Be2 S5 Zn3 [#8] was studied in the study of doping limits (r²SCAN, against HSE06's band edges), where its p-type Fermi-level pinning energy above the valence-band maximum equals -0.28 eV and its n-type pinning energy below the CBM equals 0.78 eV. Within r²SCAN, of the electrons alone, at long wavelengths, Al2 H1 Li1 O4 [#166] is found to have an optical birefringence of 0.030 and a n of 1.698. Within r2SCAN, Ca4 F1 N2 [#123] is found to have a net transport spin polarization along the majority-spin direction of -93 %, a lowest Drude plasma frequency in any crystal direction of 0.51 eV, a largest principal plasma frequency of 0.75 eV, a resistivity–mean free path product of 207.3 10⁻¹⁶ Ω m², a ρ × λ (best axis) of 172.7 10⁻¹⁶ Ω m² and a worst-axis ρλ product of 346.2 10⁻¹⁶ Ω m². The (0001) surface of CoNiSi4 [R-3m] (no spin) was studied in r2SCAN, where its surface energy equals 1.5 J m⁻². Within HSE06, Ca3Al2Si3S12 [Ia-3d] is found to have a computed electronic band gap of 2.5 eV. Ag1 B1 S2 [#122] was studied in r2SCAN, where its computed min. direct gap equals 2.52 eV. Within r²SCANh, Bi2Ti2O7 [Cc] (remark: without LO-TO splitting) is found to have a highest optical phonon frequency at Γ of 777 cm⁻¹. Br1 Cs1 K8 [#139] was studied in phonons alone in r²SCAN, at 300 K (remark: relaxed again to a volume 8% larger than its try's), where its electron λ_mfp (300 K, r2SCAN) equals 32.4 nm. Ag3 P6 Si3 Sn2 [#217] (temperature: 600, bands: hse06, carriers: holes, doping: 19) was studied in AMSET without the carriers' screening of phonons (r²SCAN's bands fitted to HSE06's, with spin-orbit coupling), where its polar optical phonon scattering rate of holes in the pure crystal at 600 K equals 23.5 per ps and its p-type Seebeck coefficient S (10¹⁹ cm⁻³, 600 K, AMSET) equals 420 μV/K. Within r2SCAN, the (010) surface of Gd2YH3O3 [Imm2] is found to have an E_vac − E_VBM of 5.1 eV. Within r²SCAN+rVV10, Ag3 O5 Rb11 [#12] is found to have a G of 11 GPa and a Young's modulus E of 30 GPa. CoGaAl [Pnma] was studied in r2SCAN, where its imaginary part of the interband dielectric function averaged over 800–2500 nm equals 27.4, its spectrally averaged (700–1350 nm) volume-normalised absorption of a small nanosphere in water equals 6.6 μm² per μm³ and its spectrally averaged (400–700 nm) volume-normalised absorption of a small nanosphere in water equals 15.1 μm² per μm³. Within r²SCAN, at 300 K with vibrations, Al2Ta6O11 [P-3m1] is found to have an equilibrium volume at 300 K (r2SCAN + phonons) of 11.75 Å3/atom. Br2 Cs1 In1 O4 W1 [#12] (temperature: 300) was studied in Boltzmann equation in PET-MAD, on a structure that the potential relaxed and DFT didn't, where its MLIP-BTE average phonon linewidth normalized by frequency at 300 K equals 10.72 %. Within r2SCAN, As4 O12 Si3 [#1] is found to have a magnetization M of 0.0 μ_B/atom. Within r2SCAN, B2 Ge1 O6 Zn1 [#148] is found to have a magnetization M of 0.0 μ_B/atom.